elementary step cyclo[CH(SiH3)CHCHCHCH]_ads → cyclo[CH(SiH2)CHCHCHCH]_ads + H_ads at the Si-terminated CoSi2(111) surface | r²SCAN+rVV10//rev-vdW-DF2 (remark: the same calculation in rev-vdW-DF2 missed its lab check; DFT didn't follow the whole path) | transition-state energy relative to the adsorbed reactant 0.67 eV | transition-state level on the energy profile, with the gas-phase reactant as zero -0.29 eV
amorphous Si3N4 with 4.3 NH2 and 4.3 NH per nm², dicarbonyl(methylcyclopentadienyl)(nitrosyl)molybdenum adsorbed on a full inhibitor layer of acetylacetone (enol) (bound by Hacac + NH2* → C5H7O2* + NH3; 3.4 per nm²), 1.16 nm² cell | transition-state theory on HSE06-D3(BJ)//r²SCAN+rVV10 (remark: not checked against measurements; one patch of a glass that a learned potential made; the slab has a lower form; with estimated vibrations) | Arrhenius activation energy of molecular desorption at 250 °C 0.53 eV | log10(k_des/s⁻¹) for molecular desorption at 150 °C 11.5 | log10(k_des/s⁻¹) for molecular desorption at 250 °C 12.7
SiO2 (amorphous, OH surface density 4.1/nm²), etch step (*O)SiF3 + HCl(g) + NH3(g) → *OH + NH3(g) + SiClF3(g) (HCl breaking the last Si-O back bond, with NH3 as the proton's relay; once the site has reacted with 2 HF), Si site, reactant r(Si-F) = 1.56, 1.57, 1.57 Å and r(Si-O) = 1.60 Å, rupture of the 1.60 Å bond, A_cell = 1.45 nm² | r²SCAN+rVV10 (remark: one patch of a glass that a learned potential made; one site of one small amorphous model; the surface is metastable, as it has a lower form) | new O-H bond length in the product 0.98 angstrom
alpha-Al2O3, vacancy-hydrogen pair (V(Al)–H(i)), lowest formation energy configuration for each q | DD-r²SCAN (remark: not checked against measurements) | transition level ε(−/2−) measured from the VBM 2.85 eV | pressure coefficient of ε(-1/-2) − EV 4 meV/GPa | ∂(E_CBM − ε(-1/-2))/∂P 47 meV/GPa
gas-phase reaction MoF3(OH)2 → MoF2(OH)2 + F | CCSD(T)//PBE0-D3(BJ) | ΔH_diss(298 K) of the bond 424.3 kJ/mol
gas-phase oxidative-addition pathway from Ni(CO)3 + H2 to NiH2(CO)3 | transition-state theory with Eckart tunneling on ωB97M-V//ωB97X-D3(BJ) (remark: this method missed its lab check on rates; may be far slower at low pressure) | log10 of the ratio of reaction rate to collision rate at 100 °C in the high-pressure limit -25.0 | log10 of the ratio of reaction rate to collision rate at 200 °C in the high-pressure limit -20.4 | log10 of the ratio of reaction rate to collision rate at 300 °C in the high-pressure limit -17.4 | log10 of the ratio of reaction rate to collision rate at 400 °C in the high-pressure limit -15.2
Ti(CH2)Cl3 adsorbed on Si-terminated C54-TiSi2(111) | RPBE//rev-vdW-DF2 (remark: the same calculation in rev-vdW-DF2 missed its lab check) | formation energy (reference phases: Ti(s), CH4(g), HCl(g), H2(g)) -2.26 eV
clean Mo(110) surface, reaction Mo(PhEt)2 → C16H19Mo* + H* (by C-H scission; Mo(PhEt)2 = bis(ethylbenzene)molybdenum) at a full inhibitor layer of pyridine (bound by pyridine → C5H4N* + ½ H2; 4.6 per nm²), less one molecule per cell,, 1.54 nm² surface unit cell, gas-phase pressure of 10 Pa | transition-state theory on r²SCAN+rVV10 (remark: not checked against measurements; a spectator ligand has slipped on or left its metal; with estimated vibrations) | Ea(from adsorbed state, 250 °C) in the Arrhenius rate law 1.54 eV | lg(A/s⁻¹) for the forward reaction of the adsorbed reactant, T = 250 °C 12.5 | log k (base 10, k in s⁻¹) for the surface reaction from the adsorbed state at 250 °C -2.4 | log10 of the reverse rate constant in s⁻¹ at 250 °C 1.0
AlN(10-10), with one F on each top Al and one H on each top N, after adsorbing 1.1 HF per nm², 0.93 nm² cell | r²SCAN+rVV10 (remark: from a provisional projection) | mean F-H ICOHP for added fluorine bonded to 1 H -9.37 eV | mean fluorine–hydrogen bond order (ICOBI) for added fluorine bound to 1 H 0.67
the gas-phase ion-pair formation e⁻ + nPrCHO → nPr⁺ (rearranged) + HCO⁻ + e⁻, parent molecule: butanal | PBE0-D3(BJ)//ωB97X-D3(BJ) (remark: not checked against measurements) | minimum energy thermochemically required for the reaction at 0 K 10.45 eV
freestanding Ga2O3 membrane with (010) faces and 7 cation layers, taken from the β polymorph (C2/m), Miller indices referred to a 12.2 × 3.0 × 5.8 Å cell, clean surface | r²SCAN+rVV10 (remark: not checked against measurements; it may have no barrier to the lower form; only metastable) | ⟨d_bond⟩ in cation layer 1 from the higher-E_vac face 1.851 angstrom | ⟨d_bond⟩ in cation layer 2 from the higher-E_vac face 1.901 angstrom | ⟨d_bond⟩ in cation layer 3 from the higher-E_vac face 1.928 angstrom | ⟨d_bond⟩ in cation layer 4 from the higher-E_vac face 1.931 angstrom | ⟨d_bond⟩ in cation layer 5 from the higher-E_vac face 1.930 angstrom | ⟨d_bond⟩ in cation layer 6 from the higher-E_vac face 1.936 angstrom
clean Pt(111) surface, reaction [C5H6O2]H* + MoCl5 → [C5H6O2]MoCl4* + HCl at a full inhibitor layer of acetylacetone (enol) (bound by Hacac → C5H7O2* + ½ H2; 2.4 per nm²), 1.67 nm² surface unit cell, gas-phase pressure of 10 Pa | transition-state theory on optB88-vdW//r²SCAN+rVV10 (remark: not checked against measurements; with estimated vibrations) | log10(net TOF / s⁻¹) at 250 °C, without competing reactions -0.5 | log10(net TOF / s⁻¹) at 400 °C, without competing reactions -0.7 | log10(net TOF / s⁻¹) at 550 °C, without competing reactions -0.7
amorphous In-Ga oxide (In:Ga = 3:1), O atom (neighbours Ga at 1.86 Å (which has 4 O), In at 2.20 Å (5 O), In at 2.20 Å (6 O), In at 2.25 Å (5 O)), defect-free, quenched sample 4, 1 eV broadening, energy scale calibrated to ZnO's measured peak | r²SCAN with half a core hole (remark: not checked against measurements; a learned potential made the glass) | oxygen K-edge photoabsorption cross section at peak 1 of 2 1.09 Mb | maximum cross-section σ_max of O K-edge absorption peak 2 of 2 1.24 Mb
otherwise H-covered Si(001)-2×1, with one Sn atom in the nearest like top site that isn't bonded to the site, reaction Si2H6(g) → SiH3* + SiH3* (dissociative adsorption) at the two atoms of one dimer (bare Si and bare Si), 2.36 nm² cell | r²SCAN+rVV10 (remark: this method missed its lab check on barriers) | activation energy from the adsorbed state 0.53 eV | ETS relative to separated reactants 0.07 eV | barrier for the reverse reaction 2.75 eV | overall kinetic barrier (largest cumulative energy climb between any state and a later one) 0.53 eV
amorphous HfO2 with 6.7 OH per 100 Å² of surface, reaction O-H* + MoCl5 → O-MoCl4* + HCl at a full inhibitor layer of aniline (bound by aniline + OH* → C6H6N* + H2O; 4.2 per nm²), less one molecule per cell,, 1.19 nm² surface unit cell, gas-phase pressure of 10 Pa | transition-state theory on rev-vdW-DF2//r²SCAN+rVV10 (remark: not checked against measurements; its electronic state is in doubt; one patch of a glass that a learned potential made; other bonds change too; with estimated vibrations) | log10 of the reverse rate constant in s⁻¹ at 400 °C 9.8
a-HfO2/a-SiO2 capacitor with TiN(001) top and bottom electrodes and an extra 1.7 O atoms per nm², added Al atom (bonded to 5 O at 1.83 to 2.06 Å; 2.4 Å into the amorphous HfO2 from the electrode's outer plane) at Al on Hf's site (2.4 Å into the amorphous HfO2 from the electrode's outer plane) in a stack | LAK ΔSCF on r²SCAN geometries (remark: atoms' shifts narrowly missed their lab check; one small model of the interface; includes a wider rearrangement of the stack; the oxide's binding energies are probably too high) | binding energy of the aluminum 2p core level from the Fermi energy, calibrated using one experimental line 75.42 eV
OH-terminated 4H-SiC(0001) (one OH per surface Si atom), Hf atom (bonded to 4 I, and to 3 O of the surface) of intact adsorbed HfI4, θ = 1.02 nm⁻² | PBEsol ΔSCF on r²SCAN+rVV10 geometries (remark: its lab check passed, but had no case like this; an idealized termination; its calibration, in a metal, may not carry over; less sure for a transition metal in a compound) | EB(Hf 4f7/2) (adsorbate-free surface E_vac = 0, calibrated to one experimental line) 21.33 eV
tantalum nitride (TaN) (#189), neutral nitrogen vacancy, reference state for the removed atom: pure N | r²SCAN+rVV10 on rescaled r²SCAN geometries (remark: not checked against measurements) | E_f 3.89 eV
amorphous mixed oxide of indium, gallium and zinc in the atomic proportions 1:1:4, Zn atom (bonded to 5 O; 2.35 Å from the defect) at interstitial H (charge +1; as a hydroxyl; nearest metals Zn at 2.3 Å, Zn at 2.4 Å, Zn at 2.4 Å, In at 2.5 Å and Zn at 2.6 Å) | DFT (r2SCAN) (remark: such values missed their lab check; a learned potential made the glass; includes a lasting rearrangement of the glass; the sign means little, as η is near 1) | electric quadrupole interaction constant C_Q(⁶⁷Zn) 12.3 MHz | asymmetry ηQ of the quadrupole coupling tensor 0.98
amorphous In-Zn oxide (In:Zn = 1:1), O atom (bonded to 3 In and 1 Zn; 3.41 Å from the defect) at an O vacancy (charge +2; the missing O was bonded to 4 In; nearest metals In at 1.8 Å, In at 2.3 Å, In at 2.7 Å, In at 2.7 Å and In at 3.4 Å) | LAK on r²SCAN geometries (remark: such values missed their lab check; a learned potential made the glass; the structure isn't a minimum in HSE06; includes a lasting rearrangement of the glass) | ¹⁷O C_Q -4.08 MHz
gallium nitride (GaN), manganese at the gallium position, lowest formation energy configuration for each q | hybrid DFT (HSE06) (remark: not checked against measurements) | thermodynamic transition level ε(+1/0) relative to the valence band maximum at a hydrostatic volumetric strain of -1.5% 0.917 eV | thermodynamic transition level ε(+1/0) relative to the valence band maximum at a hydrostatic volumetric strain of +1.5% 0.855 eV | (+1/0) charge transition level above the VBM at -2% biaxial strain in the (001) plane 0.959 eV | (+1/0) charge transition level above the VBM at +2% biaxial strain in the (001) plane 0.698 eV | Fermi level above EV at which the stable charge state changes between +1 and 0, for the lowest-energy defect orientation at -1% strain under uniaxial stress along [100] 0.846 eV | Fermi level above EV at which the stable charge state changes between +1 and 0, for the lowest-energy defect orientation at +1% strain under uniaxial stress along [100] 0.865 eV
a-GaZnO (Ga:Zn = 2:1), Ga atom (neighbours O at 1.83, 1.86 and 1.88 Å; nearest metal Ga at 3.12 Å; 1.86 Å from the defect) with the most spin in its sphere at an O vacancy (charge +1; the missing O was bonded to 3 Ga; nearest metals Ga at 1.9 Å, Ga at 2.1 Å, Ga at 2.4 Å, Ga at 2.8 Å and Zn at 3.1 Å) | LAK on r²SCAN geometries (remark: a learned potential made the glass; this form is never the stable one in HSE06) | l = 0 component of the spin population in the atom's PAW augmentation sphere 0.094 electrons | α minus β p-electron population in the atom's PAW sphere 0.091 electrons | d-orbital spin population in the atom's PAW sphere 0.008 electrons
aqueous conversion of [Cu(N2H4)(H2O)5]²⁺ (octahedral, doublet, ligand bound by 1 amine N) to [Cu(N2H4)(H2O)3]²⁺ (square planar, doublet, ligand bound by 1 amine N), balanced by liquid water; ligand, in any protonation state: hydrazine | ωB97M-V/SMD//B3LYP-D4 with no outer waters (remark: not checked against measurements) | standard Gibbs free energy change at 25 °C 22.2 kJ/mol
neutral Mg atom interacting with a neutral Os atom in vacuum, lowest-energy electronic solution found, vs. two non-interacting atoms | scalar-relativistic PBE0 (remark: not checked against measurements) | interaction energy at a separation of 0.6 Å 727.4 eV | interaction energy at a separation of 0.7 Å 427.2 eV | interaction energy at a separation of 0.8 Å 264.6 eV
clean W(110) surface, reaction [C2H3O2]* + Mo(CO)6 → [C2H3O2]Mo(CO)5* + CO at a full inhibitor layer of acetic acid (bound by AcOH → C2H3O2* + ½ H2; 7.4 per nm²), in-plane cell area 1.48 nm² | r²SCAN+rVV10 | dTS(Mo–O), reacting atoms 3.16 angstrom | dTS(Mo–C), reacting atoms 2.99 angstrom
molybdenum phosphide (MoP) (#187), unsupported (0001) film with a thickness of 1.11 nm, made, 7 atomic layers thick, Mo-terminated top and bottom, top side covered with 5.5 ordered H adatoms per nm² | DFT (r2SCAN) | geometry-optimised interlayer separation (layers 1 and 2 from the top) 1.470 angstrom | geometry-optimised interlayer separation (layers 2 and 3 from the top) 1.641 angstrom | geometry-optimised interlayer separation (layers 3 and 4 from the top) 1.616 angstrom
wurtzite AlN with Dy on 16.7% of the cation sites, stress-free, one quasi-random Al40Dy8N48 cell | r²SCAN+rVV10 (remark: not checked against measurements) | lattice constant a 3.223 angstrom | unit-cell parameter c 5.085 angstrom
reaction TiCpCl3* + H* → TiCl3* + CpH* on Al-terminated γ-TiAl(110) | optB88-vdW//rev-vdW-DF2 (remark: the same calculation in rev-vdW-DF2 missed its lab check; the path may rise further; only an estimate, as no saddle converged) | activation energy relative to the separately adsorbed reactants 0.86 eV
gaseous SnCl2(NMe2)⁻, singlet, anion of: dichloro(dimethylamido)tin | ωB97X-D3(BJ) | distance from the Sn centre to the nearest ligand Cl atom 2.467 angstrom | maximum centre-to-ligand Sn–Cl distance 2.503 angstrom | distance between Sn and N 2.088 angstrom | angle Cl-Sn-Cl 96 ° | ∠Cl–Sn–N 95 °
the reaction C2H2* → CHC* + H* on Ru(10-11) | harmonic transition-state theory on r²SCAN+rVV10//rev-vdW-DF2 (remark: the same calculation in rev-vdW-DF2 missed its lab check on barriers) | log10 kf(200 °C) in s⁻¹ 8.3 | log10 kf(300 °C) in s⁻¹ 9.2 | log10 kf(400 °C) in s⁻¹ 9.8 | lg(k_rev/s⁻¹) at 300 °C, site-normalised, unit coverages 5.0 | log10 of the reactive sticking coefficient at 300 °C 0.0
neutral loss of NH2 on electron ionization of gaseous BH(NH2) (products: BH⁺ + NH2 + 2 e⁻) | CCSD(T)//ωB97X-D3(BJ) (remark: not checked against measurements) | minimum energy thermochemically required for the reaction at 0 K 14.67 eV
P21/c phase of ZrO2, lattice-matched to the polar phase's (011) plane under +2% biaxial strain, in its own preferred orientation by energy | r²SCAN+rVV10 | mean Born effective charge on Zr atoms 5.33 e | mean Born effective charge on O atoms -2.66 e